First-principles data

r2SCAN+rVV10 predicts that the reaction Ru(C5H5)* + H2 → RuH* + CpH on amorphous HfO2 with 6.7 OH per nm², carrying the product of O-H* + RuCp2 → O-Ru(C5H5)* + CpH (1.19 nm² of surface per supercell) (remark: a structure isn't fully relaxed; one patch of a glass that a learned potential made; the reference surface relaxed to a lower form) has a final-state (FS) bond length of the new Ru–H bond of 1.55 angstrom. r2SCAN+rVV10 predicts that the reaction Ru(EtCp)* + H2 → RuH* + EtCpH on hydroxylated monoclinic ZrO2(-111), with 4.5 bridging OH per nm², carrying the product of O-H* + Ru(EtCp)2 → O-Ru(EtCp)* + EtCpH (1.33 nm² of surface per supercell) (remark: the precursor's own reaction is doubtful) has a final-state (FS) bond length of the new Ru–H bond of 1.55 angstrom. r2SCAN+rVV10 gives the reaction Ru(CO)3(tmm·H)* + H2 → Ru(CO)2(tmm·H)(H2)* + CO on a-TiO₂ (4.1 OH/nm²) after the reaction O-H* + Ru(tmm)(CO)₃ → O-Ru(CO)₃(tmm·H)* (1.46 nm² of surface per supercell) (remark: one patch of a glass that a learned potential made) a final-state (FS) bond length of the new Ru–H bond of 1.80 angstrom. r2SCAN+rVV10 gives the reaction Ru(PhEt)(Et-chd·H)* + H2 → Ru(Et-chd·H)(H2)* + PhEt (with further changes of bonds) on methylated amorphous SiO2 (a model of SiOCH), with 2.8 Si-CH3 and 1.4 OH per nm², carrying the product of O-H* + Ru(PhEt)(Et-chd) → O-Ru(PhEt)(Et-chd·H)* (1.45 nm² of surface per supercell) (remark: a structure isn't fully relaxed; one patch of a glass that a learned potential made; other bonds change too; the slab may have a lower form) a final-state (FS) bond length of the new Ru–H bond of 1.75 angstrom.